First-principles data

LDA gives MgZn3O4 in P3m1, No. 156 (+0.8% uniaxial strain along [1-100]) an electron effective mass of 0.21 m0. PBE gives GaAlN2 in Pmn21, No. 31 (+1.6% biaxial strain in the (001) plane) an electron effective mass of 0.23 m0. PBEsol predicts that KH2N in I-4, No. 82 has an electron effective mass of 0.57 m0. PBE predicts that scandium tantalate in P-4m2, No. 115 (remark: doubtful) has an electron effective mass of 0.69 m0. PBE gives titanium orthosilicate in I41md, No. 109 (+0.75% biaxial strain in the (100) plane) an electron effective mass of 2.05 m0. PBE predicts that Mg2HfGeO6 in R3, No. 146 (+2.25% biaxial strain in the (0001) plane, other dimensions held) has an electron effective mass of 0.42 m0. PW91 gives Cs2RbTaO8 in I-42m, No. 121 an electron effective mass of 1.29 m0. PBE+U predicts that PZT 50/50 in P4/mmm, No. 123 (remark: doubtful) has an electron effective mass of 0.87 m0.